First-principles data

- SrOF (No. 12), constrained to the CaOF lattice: r²SCAN (remark: without LO-TO splitting) highest Γ-point phonon frequency 983 cm^-1